{"compound": "Ag3GaI4", "space_group": "P63mc", "method": "r²SCAN+rVV10", "net magnetization [Bohr magnetons per atom]": 0.00}
{"compound": "C2LaSc", "space_group": "P21/m", "method": "r²SCAN+rVV10", "net magnetization [Bohr magnetons per atom]": 0.00}
{"compound": "In2N", "space_group": "P-3m1", "method": "r²SCAN", "remark": "the magnetic order is undecided", "net magnetization [Bohr magnetons per atom]": 0.00}
{"compound": "Ba3GeSe5", "space_group": "I4/mcm", "method": "r²SCAN", "net magnetization [Bohr magnetons per atom]": 0.00}
{"compound": "MoO4V2", "space_group": "Imma", "method": "r²SCAN+U", "net magnetization [Bohr magnetons per atom]": 0.29}
{"compound": "Ag4Au3Ca3", "space_group": "Pnma", "method": "r²SCAN", "net magnetization [Bohr magnetons per atom]": 0.00}
{"compound": "LiCuFeNbO5", "space_group": "C2", "method": "r²SCAN", "net magnetization [Bohr magnetons per atom]": 0.00}
{"compound": "MoW4", "space_group": "I4/m", "method": "r²SCAN", "net magnetization [Bohr magnetons per atom]": 0.00}
{"compound": "GeNb3V2", "space_group": "C2", "method": "r²SCAN", "net magnetization [Bohr magnetons per atom]": 0.00}
{"compound": "La3Ru7", "space_group": "R-3m", "method": "r²SCAN", "remark": "the magnetic order is undecided", "net magnetization [Bohr magnetons per atom]": 0.22}
{"compound": "BiSb (bismuth antimonide)", "space_group": "Pmma", "method": "r²SCAN+D4", "net magnetization [Bohr magnetons per atom]": 0.00}
{"compound": "VSi2 (vanadium disilicide)", "space_group": "Cmcm", "method": "r²SCAN", "net magnetization [Bohr magnetons per atom]": 0.00}